First-principles data

1. single oxygen vacancy with an added NH unit near the amorphous HfO<sub>2</sub>/amorphous In<sub>2</sub>O<sub>3</sub> heterointerface, within non-crystalline HfO<sub>2</sub>, 1.0 Å from interface no. 1: HSE06 (remark: one site in one model; the passivant doesn't stay bonded at the defect; the defect moves or rebonds away from this site; a nearby site is lower; a lower state of another sort isn't counted; includes a wider rearrangement of the stack; its depth differs with its charge; this method missed its lab check) transition level above valence band of amorphous In2O3 (+6/+5) 1.10 eV, transition level above valence band of amorphous In2O3 (+5/0) 1.70 eV